Calculated properties

| Formula | Space group | Method | Result |
|---|---|---|---|
| MnCoGa | Pnma | DFT-r2SCAN | compression modulus 124 GPa |
| BiVO4 | P21/m | DFT-r2SCAN | enthalpy of formation -2.04 eV atom⁻¹ |
| MgMn3Te6 | P-31c | DFT-r2SCAN | enthalpy of formation -0.51 eV atom⁻¹ |
| MnFeF6 | P1 | r2SCAN+U | magnetization M 0.50 μ_B/atom |